With PBE+D3(BJ), we obtain for BeBrCl (space group Pbam) an electron effective mass of 0.47 m0.
Calculations on GeHfO₄ (space group P6̄m2) with LAK yield an electron effective mass of 0.63 m0.
Calculations on MnH2O2 (space group P-3m1) (on the lattice of MgH2O2) with r2SCAN+rVV10 yield an electron effective mass of 0.40 m0.
With r²SCAN, we obtain for Mg₂Zn₃O₅ (space group Cm) an electron effective mass of 0.28 m0.